r²SCAN gives the Hf-Rh-In compound HfRhIn (Cmcm, #63) a plasma frequency of 3.06 eV, an rms band velocity at the Fermi level of 4.82 ×10⁵ m/s, a ρ0λ product of 27.3 ×10⁻¹⁶ Ω m², a lowest free-carrier plasma energy of 2.80 eV, a largest intraband plasma frequency of 3.26 eV and a ρλ product along the best axis of 23.4 ×10⁻¹⁶ Ω m².